Computed values

When a Zn_Ga-F_i pair in wurtzite GaN [P6_3mc] (in its lowest form at each charge) is calculated with HSE (remark: the pair may not be bound; not checked against measurements), the CTL (-1/-2) referenced to the valence band edge, cell volume changed hydrostatically by -1.5% is 1.437 eV, the CTL (-1/-2) referenced to the valence band edge, cell volume changed hydrostatically by +1.5% is 1.466 eV, the CTL (-1/-2) referenced to the valence band edge, -2% in-plane biaxial strain on (001) is 1.496 eV, the ε(-1/-2) − E_VBM for the lowest-energy orientation under [100] uniaxial stress at -1% strain is 1.422 eV and the ε(-1/-2) − E_VBM for the lowest-energy orientation under [100] uniaxial stress at +1% strain is 1.408 eV.

We ran HSE on Sn on Hf's site next to W on Hf's site in monoclinic HfO2 [P21/c] (in its lowest form at each charge) (remark: the supercell may bias an open shell's anisotropy; its two charges lie on unlike sites or axes; not checked against measurements) and found that its CTL (+2/+1) referenced to the valence band edge, cell volume changed hydrostatically by -1.5% is 2.932 eV, its CTL (+2/+1) referenced to the valence band edge, cell volume changed hydrostatically by +1.5% is 2.959 eV, its CTL (+2/+1) referenced to the valence band edge, -2% in-plane biaxial strain on (001) is 3.066 eV, its CTL (+2/+1) referenced to the valence band edge, +2% in-plane biaxial strain on (001) is 2.901 eV, its thermodynamic transition level ε(+2/+1) relative to the valence band maximum, uniaxial stress along [100] giving -1% strain is 2.980 eV and its thermodynamic transition level ε(+2/+1) relative to the valence band maximum, uniaxial stress along [100] giving +1% strain is 2.890 eV.

We ran HSE on a Sc_Al-N_i pair in wurtzite AlN [P6_3mc] (in its lowest form at each charge) (remark: not checked against measurements) and found that its CTL (0/-1) referenced to the valence band edge, cell volume changed hydrostatically by -1.5% is 2.586 eV, its CTL (0/-1) referenced to the valence band edge, cell volume changed hydrostatically by +1.5% is 2.563 eV, its CTL (0/-1) referenced to the valence band edge, -2% in-plane biaxial strain on (001) is 2.870 eV, its CTL (0/-1) referenced to the valence band edge, +2% in-plane biaxial strain on (001) is 2.294 eV, its ε(0/-1) − E_VBM for the lowest-energy orientation under [100] uniaxial stress at -1% strain is 2.662 eV and its ε(0/-1) − E_VBM for the lowest-energy orientation under [100] uniaxial stress at +1% strain is 2.552 eV.

When a Hf_Al-N_O pair in α-Al2O3 (in its lowest form at each charge) is calculated with HSE (remark: the supercell may bias an open shell's anisotropy; not checked against measurements), the CTL (+1/0) referenced to the valence band edge, cell volume changed hydrostatically by -1.5% is 2.149 eV, the CTL (+1/0) referenced to the valence band edge, cell volume changed hydrostatically by +1.5% is 2.148 eV, the CTL (+1/0) referenced to the valence band edge, -2% in-plane biaxial strain on (001) is 2.113 eV, the CTL (+1/0) referenced to the valence band edge, +2% in-plane biaxial strain on (001) is 1.990 eV, the ε(+1/0) − E_VBM for the lowest-energy orientation under [100] uniaxial stress at -1% strain is 2.141 eV and the ε(+1/0) − E_VBM for the lowest-energy orientation under [100] uniaxial stress at +1% strain is 2.133 eV.

We ran HSE on a Be_Si-N_C pair in 4H-SiC (in its lowest form at each charge) (remark: not checked against measurements) and found that its CTL (0/-1) referenced to the valence band edge, cell volume changed hydrostatically by -1.5% is 0.545 eV, its CTL (0/-1) referenced to the valence band edge, cell volume changed hydrostatically by +1.5% is 0.557 eV, its CTL (0/-1) referenced to the valence band edge, -2% in-plane biaxial strain on (001) is 0.503 eV, its CTL (0/-1) referenced to the valence band edge, +2% in-plane biaxial strain on (001) is 0.487 eV, its ε(0/-1) − E_VBM for the lowest-energy orientation under [100] uniaxial stress at -1% strain is 0.506 eV and its ε(0/-1) − E_VBM for the lowest-energy orientation under [100] uniaxial stress at +1% strain is 0.539 eV.

We ran HSE on the Co_Sn defect in rutile SnO2 [P4_2/mnm] (in its lowest form at each charge) (remark: the spin is unsure; the supercell may bias an open shell's anisotropy; not checked against measurements) and found that its CTL (+1/0) referenced to the valence band edge, cell volume changed hydrostatically by -1.5% is 0.132 eV, its CTL (+1/0) referenced to the valence band edge, cell volume changed hydrostatically by +1.5% is 0.144 eV, its CTL (+1/0) referenced to the valence band edge, -2% in-plane biaxial strain on (001) is 0.149 eV, its CTL (+1/0) referenced to the valence band edge, +2% in-plane biaxial strain on (001) is 0.188 eV, its thermodynamic transition level ε(+1/0) relative to the valence band maximum, uniaxial stress along [100] giving -1% strain is 0.138 eV and its thermodynamic transition level ε(+1/0) relative to the valence band maximum, uniaxial stress along [100] giving +1% strain is 0.141 eV.

We ran HSE on N on O's site next to N on O's site in rutile GeO2 [P42/mnm] (in its lowest form at each charge) (remark: the supercell may bias an open shell's anisotropy; its two charges lie on unlike sites or axes; not checked against measurements) and found that its CTL (0/-1) referenced to the valence band edge, cell volume changed hydrostatically by -1.5% is 2.169 eV, its CTL (0/-1) referenced to the valence band edge, cell volume changed hydrostatically by +1.5% is 2.135 eV, its CTL (0/-1) referenced to the valence band edge, -2% in-plane biaxial strain on (001) is 2.198 eV, its CTL (0/-1) referenced to the valence band edge, +2% in-plane biaxial strain on (001) is 2.093 eV, its ε(0/-1) − E_VBM for the lowest-energy orientation under [100] uniaxial stress at -1% strain is 2.166 eV and its ε(0/-1) − E_VBM for the lowest-energy orientation under [100] uniaxial stress at +1% strain is 2.152 eV.

We ran HSE on a Hf_Al-N_O pair in rhombohedral perovskite LaAlO3 (in its lowest form at each charge) (remark: rough, as the host's stress is far from linear; not checked against measurements) and found that its CTL (+2/0) referenced to the valence band edge, cell volume changed hydrostatically by -1.5% is 1.386 eV, its CTL (+2/0) referenced to the valence band edge, cell volume changed hydrostatically by +1.5% is 1.409 eV, its CTL (+2/0) referenced to the valence band edge, +2% in-plane biaxial strain on (001) is 1.408 eV, its ε(+2/0) − E_VBM for the lowest-energy orientation under [100] uniaxial stress at -1% strain is 1.290 eV and its ε(+2/0) − E_VBM for the lowest-energy orientation under [100] uniaxial stress at +1% strain is 1.377 eV.

When a B_C-S_C pair in C [Fd-3m] (in its lowest form at each charge) is calculated with HSE, the CTL (0/-1) referenced to the valence band edge, cell volume changed hydrostatically by -1.5% is 4.847 eV, the CTL (0/-1) referenced to the valence band edge, cell volume changed hydrostatically by +1.5% is 4.780 eV, the ε(0/-1) − E_VBM at -2% (001) biaxial strain, lowest-energy orientation is 4.585 eV, the ε(0/-1) − E_VBM at +2% (001) biaxial strain, lowest-energy orientation is 4.188 eV, the ε(0/-1) − E_VBM for the lowest-energy orientation under [110] uniaxial stress at -1% strain is 4.713 eV and the ε(0/-1) − E_VBM for the lowest-energy orientation under [110] uniaxial stress at +1% strain is 4.512 eV.

We ran HSE on the Ir_i defect in ZB GaAs (in its lowest form at each charge) and found that its CTL (0/-1) referenced to the valence band edge, cell volume changed hydrostatically by -1.5% is 1.041 eV, its CTL (0/-1) referenced to the valence band edge, cell volume changed hydrostatically by +1.5% is 1.054 eV, its ε(0/-1) − E_VBM at -2% (001) biaxial strain, lowest-energy orientation is 0.983 eV, its ε(0/-1) − E_VBM at +2% (001) biaxial strain, lowest-energy orientation is 0.924 eV, its ε(0/-1) − E_VBM for the lowest-energy orientation under [110] uniaxial stress at -1% strain is 1.002 eV and its ε(0/-1) − E_VBM for the lowest-energy orientation under [110] uniaxial stress at +1% strain is 1.012 eV.